Simulation summary

| formula | symmetry | case | method | remark | result |
|---|---|---|---|---|---|
| ZnInON | Pca21 | - | HSE06 | or more | min[E_CB2(k) − E_CB1(k)] for k near the CBM (HSE06) 3 eV |
| HfZr4N4 | I4/m | - | r2SCAN | - | ΔE_f -1.74 eV per atom |
| Re2Sc5C7 | Cmmm, orthorhombic | - | r2SCAN, for the best-conducting or the mean polarisation | above a zero of ε1 at 1.01 eV that is too damped to count | E_pl of the lowest plasmon mode (best-conducting or average polarization) 20.55 eV |
| InMgCuTe3 | C222_1, orthorhombic | gap: HSE06, wavelength: 248, period: 100, width: 30, height: 150 | an index that was given by hand | with an index that was given by hand | 248 nm extinction ratio as a wire-grid polarizer 43.3 dB; WGP transmission T (λ = 248 nm) 41 %; index of refraction of the film at 248 nm 2.83; film extinction coefficient at 248 nm 1.41 |